zinc germanium dinitride (space group R3m) / DFT-PBE (remark: doubtful) / mean first-shell distance at the Ge site: 1.794 Å
Ge6TeS2Se3 (space group Cm) / DFT-PBE / mean first-shell distance at the Ge site: 2.892 Å